DFT results

crystal, case, theory, remark, 298 K enthalpy referenced to the isolated reactants [kJ/mol]
reactant complex of the gas-phase ligand exchange Ru(acac)2(CO)2 + Al(CH3)2Cl → Ru(acac)Cl(CO)2 + Al(acac)(CH3)2, singlet; acac: acetylacetonate, r²SCAN-D4//ωB97X-D3(BJ), not checked against measurements, -87.8
reactant adduct in the vapor-phase ligand-exchange step RhF6 + TiCl4 → RhClF5 + TiCl3F, multiplicity = 4, PBE0-D3(BJ)//ωB97X-D3(BJ), not checked against measurements, -133.3
product complex of the gas-phase silylation NiCp(NO) + SiH4 → Ni(SiH3)(NO) + CpH, in the singlet electronic state, r²SCAN-D4//ωB97X-D3(BJ), not checked against measurements; spin-contaminated, 44.0
entrance-channel complex of the gas-phase Pt(CH3)(OH)(CO)2 + H2O → Pt(OH)2(CO)2 + CH4 protolysis, in the singlet electronic state, PW6B95-D3(BJ)//ωB97X-D3(BJ), not checked against measurements, -29.7
reactant complex of the gas-phase ligand exchange Sb(N(CH3)2)3 + SiH2Cl2 → Sb(N(CH3)2)2Cl + SiH2ClN(CH3)2, in the singlet electronic state, PW6B95-D3(BJ)//ωB97X-D3(BJ), not checked against measurements, -39.6
RuClF4···BCl2F product complex formed by gas-phase ligand exchange between RuF5 and BCl3, multiplicity = 4, PW6B95-D3(BJ)//ωB97X-D3(BJ), not checked against measurements, -131.0
product complex of the gas-phase ligand exchange Al(CH3CH(CH3)O)(CH3)2 + In(CH3)3 → Al(CH3)3 + In(CH3CH(CH3)O)(CH3)2, in the singlet electronic state, PW6B95-D3(BJ)//ωB97X-D3(BJ), not checked against measurements, -102.5
the reactant complex of the gas-phase protolysis Ir(acac)(cod) + HN(CH3)2 → Ir(N(CH3)2)(cod) + Hacac, "singlet; Hacac: acetylacetone (enol), acac: acetylacetonate, cod: 1,5-cyclooctadiene", PW6B95-D3(BJ)//ωB97X-D3(BJ), not checked against measurements, -14.0